Within r²SCAN, the hydrogen–hydrogen complex (H_{i}–H_{i}) in ZrSiO4 (I41/amd, #141) (charge 0, C2 symmetry, local vibrational mode: the highest of 2, mainly a stretch of H-H) is found to have an anharmonic fundamental frequency in the independent-mode approximation of 4202 cm^-1, an anharmonic v = 0 → 2 transition wavenumber of 8169 cm^-1, an anharmonically corrected fundamental band position after exchange of both H for D of 3021 cm^-1, a frequency ratio r = ω_H/ω_D including anharmonicity of 1.391 and a relative anharmonic shift from the harmonic wavenumber of -5.2 %.